First-principles data

crystal, space group, system, method, surface energy γ [J/m^2]
monoclinic ScRhO3, P21/c, (30-4) surface, r²SCAN, 2.05